gaseous SF5, name: sulfur pentafluoride; ωB97M-V//ωB97X-D3(BJ) (remark: not checked against measurements); ionisation energy (vertical) 11.49 eV; vertical electron affinity (VEA) 2.46 eV; vertical detachment energy of the anion 5.27 eV
gaseous GeH(OH)3, name: trihydroxygermane; r2SCAN-D4//ωB97X-D3(BJ) (remark: not checked against measurements); ionisation energy (vertical) 10.81 eV; first adiabatic ionization energy 10.32 eV
gaseous Mo(OH)4, name: tetrahydroxomolybdenum; PBE0-D3(BJ)//ωB97X-D3(BJ) (remark: not checked against measurements); ionisation energy (vertical) 7.94 eV; first adiabatic ionization energy 7.01 eV
gaseous Co(CO)(NO)(PH3), name: carbonyl(nitrosyl)(phosphine)cobalt; CCSD(T)//ωB97X-D3(BJ) (remark: not checked against measurements; not a one-electron transition, so may not be a spectrum's first strong band); ionisation energy (vertical) 7.21 eV
gaseous BH2(NH2), name: aminoborane; B2GP-PLYP-D3(BJ)//ωB97X-D3(BJ); ionisation energy (vertical) 11.28 eV
gaseous SiH2Br, name: bromosilyl radical; B2GP-PLYP-D3(BJ)//ωB97X-D3(BJ) (remark: not checked against measurements); ionisation energy (vertical) 8.66 eV; vertical electron affinity (VEA) 1.15 eV; adiabatic EA 1.89 eV; vertical detachment energy of the anion 2.55 eV
gaseous AlBr, name: aluminium monobromide; B2GP-PLYP-D3(BJ)//ωB97X-D3(BJ); ionisation energy (vertical) 9.04 eV; first adiabatic ionization energy 8.95 eV
gaseous HfCl2, name: hafnium dichloride; B2GP-PLYP-D3(BJ)//ωB97X-D3(BJ) (remark: not checked against measurements; spin-contaminated); ionisation energy (vertical) 8.03 eV; first adiabatic ionization energy 7.46 eV; vertical electron affinity (VEA) 1.27 eV; adiabatic EA 1.35 eV
gaseous Ir(MeCp)(chd), name: (1,3-cyclohexadiene)(methylcyclopentadienyl)iridium; PBE0-D3(BJ)//ωB97X-D3(BJ) (remark: not checked against measurements); ionisation energy (vertical) 7.06 eV; first adiabatic ionization energy 6.58 eV
gaseous BH2Ph, name: phenylborane; ωB97M-V//ωB97X-D3(BJ) (remark: not checked against measurements); ionisation energy (vertical) 9.41 eV; first adiabatic ionization energy 9.12 eV; vertical electron affinity (VEA) 0.30 eV; adiabatic EA 0.45 eV; vertical detachment energy of the anion 0.47 eV
gaseous TeBr3, name: tellurium tribromide; CCSD(T)//ωB97X-D3(BJ) (remark: not checked against measurements); ionisation energy (vertical) 8.57 eV; first adiabatic ionization energy 7.51 eV; vertical electron affinity (VEA) 3.01 eV; adiabatic EA 3.84 eV; vertical detachment energy of the anion 3.97 eV
gaseous SiH2FI, name: fluoroiodosilane; PBE0-D3(BJ)//ωB97X-D3(BJ); ionisation energy (vertical) 10.01 eV; first adiabatic ionization energy 9.71 eV